Computed values

Compound; Space group; Case; Functional; Remark; ΔE_sub [eV]
La-Ir-Pt-Ga compound LaIrPtGa₂; Cmme; Cu replacing Pt, 1/6 substitution; r²SCAN; -; 1.70
PtPd9Ag2; P4/mmm; Cd substituting for Ag, 1 in 4; HSE; -; -1.38
HfTi₂NbN₄ (hafnium titanium niobium nitride); P4mm; As replacing N (next to 1 Hf, 4 Nb and 1 Ti), 1/16 substitution; PET-OMAD-S (machine-learned potential); -; 4.44
tetragonal Cr₂B; -; Cl replacing B, 1/8 substitution; r2SCAN+SOC; -; 4.50
SrCu2SiS4; I-42m; Sb substituting for Si, 1 in 4; r²SCAN; -; 3.30
Ag2HgGeSTe3; Cm; As substituting for S, 1 in 4; HSE; -; 1.28
hexagonal Ni₃In; -; Fe replacing Ni, 1/18 substitution; SevenNet-l3i5 (machine-learned potential); -; 0.28
PbB₂Se₄; I422; Sb replacing Se, 1/16 substitution; HSE; doubtful: it includes the strain energy of another functional's geometry; 2.54